Simulation summary

Crystal & Space group & System & Theory & Remark & Result \\
\hline
C$_3$H$_6$N$_8$ & P$\bar{1}$ & at 1.5 GPa & r2SCAN & doubtful & conduction-band effective mass 4.16 m_0 \\
HfZrIr2Co2Cd2 & P-4m2 & - & MACE-MPA-0 (machine-learned potential) & - & lowest zone-center optical phonon frequency (negative if imaginary) 77.56 cm-1 \\
La$_2$Au$_6$Zn & P$\bar{3}$m1 & - & r2SCAN & - & ΔH$_f$ -0.67 eV atom⁻¹ \\
Sr$_4$SeTe$_3$ & Cmmm & +1.2% uniaxial strain along [100] & r2SCAN & - & computed band-gap energy 2.11 eV \\
Sn$_2$Te$_3$ & R$\bar{3}$m & +3.6% biaxial strain in the (0001) plane & r²SCAN+rVV10 & - & relative change in the (0001) interplanar spacing -5.397 % \\
PbAl$_2$SnO$_6$ & Amm2 & - & r²SCAN+rVV10 & - & ΔH$_f$ -2.40 eV atom⁻¹ \\
Ti2Mg5 & R-3m & - & PBEsol & - & ΔH$_f$ 0.07 eV atom⁻¹ \\
Kr & Fm$\bar{3}$m & - & MS-PBEl & doubtful & harmonic average of the effective mass of holes over crystal directions 3.176 m_0 \\